[vdW-DF-cx] Zn2LaSrSb2 (P-3m1, #164), constrained to the SrLaCu2Sb2 lattice: theoretical bandgap energy = 0.00 eV
[r2SCAN+D3(BJ)] Al2GaP2As (I-4m2, #119), +3% (001) biaxial strain: strain energy per atom = 15.16 meV/atom, average in-plane stress (tensile positive) = 3.726 GPa
[optB86b-vdW] Cu2MgBaP2 (P-3m1, #164) (remark: doubtful: it includes the strain energy of another functional's geometry): formation energy = -0.65 eV/atom
[HSE06 hybrid DFT] ZnCd2MgSO3 (Pm, #6), +1.6% axial strain in the [010] direction: theoretical bandgap energy = 1.82 eV
[r2SCAN meta-GGA] Al2Ga2N3As (P3m1, #156): V/N = 13.2 A^3/atom
[HSE06 hybrid DFT] ZnIn2TiO6 (R3), -4.5% uniaxial strain along [0001], other dimensions held: theoretical bandgap energy = 4.03 eV
[optPBE-vdW] In2TeSe (P-6m2, #187): elastic constant C44 = 6.54 GPa, Poisson's ratio (Hill) = 0.272
[PET-MAD-S 1.6 (machine-learned potential)] RhLiSSe (R3m, #160): minimum optical phonon frequency ω_min at the Γ point (imaginary modes negative) = 143.2 cm-1
[r2SCAN+D3(BJ)-ATM] Zn2BaO3 (Immm, #71): total (electronic + ionic) dielectric constant = 22.9
[DFT (PBEsol)] Ac4Se3STe2 (Cm, #8), +1% axial strain in the [010] direction: minimum optical phonon frequency ω_min at the Γ point (imaginary modes negative) = 39.07 cm-1
[HSE06 hybrid DFT] Sn2Ni (I4/mcm, #140): density of states N(E) averaged over approximately EF ± 0.2 eV = 0.332 states/eV per atom
[N12] SnCdPAs (I212121, #24), -2% (100) biaxial strain: minimum optical phonon frequency ω_min at the Γ point (imaginary modes negative) = 50.12 cm-1
[DFT (PBEsol)] CaLa3Al8 (P3m1): V/N = 21.7 A^3/atom
[DFT (PBEsol)] GaAlCo4Fe2C2 (I4/mmm, #139): Poisson's ratio (Hill) = 0.275, longitudinal wave speed cL in a polycrystal = 7.495 km s⁻¹, S-wave velocity of the polycrystalline material = 4.178 km s⁻¹, Debye temperature ΘD from the average sound velocity = 642.4 K
[HSE06 hybrid DFT] AlPbAgTe3 (Cm, #8): V/N = 35.0 A^3/atom
[DFT (PBEsol)] BaAu2Ga2 (I4/mmm): minimum optical phonon frequency ω_min at the Γ point (imaginary modes negative) = 58.90 cm-1, ρab (phonon-limited, 300 K) = 23.03 μΩ·cm, phonon-limited resistivity along the c axis at 300 K = 61.98 μΩ·cm, total EPC strength λ = 0.725, 300 K electron mean free path = 4.664 nm
[HISS] Ta2ZrC (Cmmm, #65), +2% (001) biaxial strain: density of states N(E) averaged over approximately EF ± 0.2 eV = 0.484 states/eV per atom, average vF = 4.545 10⁵ m/s, strain energy per atom = 19.39 meV/atom, average in-plane stress (tensile positive) = 9.040 GPa
[DFT-LDA] AlGa3PAs3 (P3m1, #156): theoretical bandgap energy = 0.68 eV
[r2SCAN meta-GGA] CsI2 (C2/m, #12), under +6.75% shear between [010] and [100]: minimum optical phonon frequency ω_min at the Γ point (imaginary modes negative) = 13.41 cm-1, ⟨ε∞⟩ = 4.059, long-wavelength refractive index n∞ averaged over polarisation directions = 2.015
[BLYP] AlAgLa4 (P4/mmm, #123): density of states N(E) averaged over approximately EF ± 0.4 eV = 1.246 states/eV per atom
[HSE06 hybrid DFT] InAu2Ca (P4/mmm, #123): minimum optical phonon frequency ω_min at the Γ point (imaginary modes negative) = 31.74 cm-1
[r2SCAN meta-GGA] beta-Ge3N4 (P63/m, #176), under an applied pressure of 15 GPa: volumetric change = -6.415 %
[DFT (PBEsol)] Mg2Hg2STe3 (Pmm2) (remark: without LO-TO splitting): highest Γ-point phonon frequency = 339 cm-1
[PET-MAD-S 1.6 (machine-learned potential)] Si4GeC3 (Cm, #8): V/N = 12.7 A^3/atom